Calculated properties

crystal  symmetry  system  method  remark  result
InGaZnO4 with an amorphous structure  -  O atom (bonded to 1 Ga and 2 Zn; to 1 In, 1 Ga and 2 Zn without the defect; 3.81 Å from the defect) at interstitial H (charge -1; as a hydroxyl; nearest metals Ga at 2.3 Å, In at 2.8 Å, In at 2.9 Å, In at 3.2 Å and In at 3.3 Å)  r²SCAN  such values missed their lab check; a learned potential made the glass; it may ionize in a larger cell; metals trap two of the electrons, and in HSE06 such forms are almost never as stable as charge +1; the sign means little, as η is near 1  oxygen-17 quadrupolar coupling C_Q -3.00 MHz; quadrupolar asymmetry 0.99
Ta solute atom at the Σ9 (114) symmetric tilt grain boundary about the [1-10] axis in body-centred cubic Mo  -  area per solute atom of 0.84 nm²  RPBE  the same calculation in r2SCAN missed its lab check  segregation energy at the most stable site, relative to a substitutional site in bulk Mo (negative = favorable segregation) -0.39 eV
AlN (wurtzite), Zn content 16.7% and Hf content 16.7% of cation sites  -  (0001) film, εxx = εyy = -2%, single SQS cell (Al32Zn8Hf8N48)  PBEsol  the same calculation in r2SCAN+rVV10 missed its lab check  ε∞ perpendicular to c 5.54; ε∞,∥ 5.82
gallium mononitride  -  nitrogen antisite on the gallium site, M_tot = 0 μ_B at q = 0, M_tot = 1 μ_B at q = -1, metastable state at q = 0  r2SCAN + one-dimensional multiphonon theory with HSE06 coupling  from an extrapolated curve; other routes probably dominate; depends on where the coupling is taken; such values missed their lab check badly, and real capture can be far faster  σp(T = 300 K) for direct multiphonon capture of a hole at a defect of charge -1 2e-17 cm²
surface reaction C2H5* + O* ⟶ C2H4* + OH* on the Ru(10-15) slab  -  -  RPBE//rev-vdW-DF2  -  reaction barrier referenced to the separately adsorbed reactants 1.30 eV
a-In-Ga-O (cation ratio In:Ga = 1:5)  -  O atom (bonded to 2 In and 2 Ga; 2.68 Å from the defect) at an O vacancy holding one H (charge +1; as H on metal; the missing O was bonded to 1 In and 2 Ga; nearest metals Ga at 1.8 Å, In at 2.2 Å, Ga at 2.3 Å, Ga at 3.4 Å and Ga at 3.7 Å)  r²SCAN  not checked against measurements; a learned potential made the glass; without the cell's charged background, about 0.2 eV higher per unit of positive charge; with the core hole its sign may differ  initial-state O 1s binding energy relative to the average for oxygen in the defect-free film 0.47 eV; O 1s binding energy shift without final-state effects, relative to the same atom in the absence of the defect 0.13 eV
amorphous 3:1:1 indium-gallium-zinc oxide  -  In atom (bonded to 6 O; 2.78 Å from the defect) at interstitial H (charge -1; as H on metal; nearest metals In at 1.8 Å, Ga at 1.9 Å, In at 2.8 Å, In at 3.0 Å and In at 3.2 Å)  HSE06 on r2SCAN geometries  such values missed their lab check, which had only other elements; a learned potential made the glass; usually not the lowest form at this charge  quadrupole coupling constant C_Q of ¹¹⁵In -268 MHz
gaseous BiH2(iBu)  -  -  PBE0-D3(BJ)  -  coordination bond length Bi-H, central atom to ligand 1.789 Å; coordination bond length Bi-C, central atom to ligand 2.279 Å; q_IAO of the central Bi 0.38 e; Bader charge of the central Bi atom 0.84 e
zinc-blende InP  F-43m  Cl migration by the interstitial mechanism, path: the lowest for long-range travel, charge +1  HSE06  the same calculation in r2SCAN missed its lab check  activation volume for migration (positive when the barrier increases with pressure) 3.0 Å^3; biaxial strain sensitivity of the activation energy for migration, (001) plane, tension positive, signed minimum over orientations -34 meV/%; strain derivative of the migration barrier for biaxial strain in the (001) plane (tensile positive), maximum over orientations 32 meV/%; min. dE_m/dε over orientations (uniaxial stress ∥ [110], tensile ε > 0) -17 meV/%; max. dE_m/dε over orientations (uniaxial stress ∥ [110], tensile ε > 0) 38 meV/%
bixbyite In2O3  Ia-3  Cu on In's site, charge 0, spin 1, on the In site with 6 O at a mean 2.18 Å, about S6 symmetry, nucleus: In with 6 O at 2.13 to 2.24 Å, 3.81 Å from the atom with the most spin, mean of 6 alike  r2SCAN on HSE06 geometries  -  integrated spin magnetization in the atom's Voronoi volume 0.002 electrons
gaseous SnH2Br  -  name: bromodihydridotin  ωB97X-D3(BJ)  -  ZPE correction 0.361 eV
H interstitial in 2:3:1 (In:Ga:Zn) amorphous In-Ga-Zn oxide  -  174-atom model no. 2, EF = E_CBM, chemical potential from ½H2  r²SCAN  a learned potential made the glass; the activation energy is too high, to judge by measurements  combined formation (lowest) and long-range migration energy, E_f + Eb, in the +1 charge state 0.03 eV